Simulation summary

## ordered In0.25Ga0.75Se0.875S0.125 (No. 156), +0.5% isotropic strain within the (0001) plane
rVV10 results
remark: without LO-TO splitting
highest zone-center phonon: 288 cm⁻¹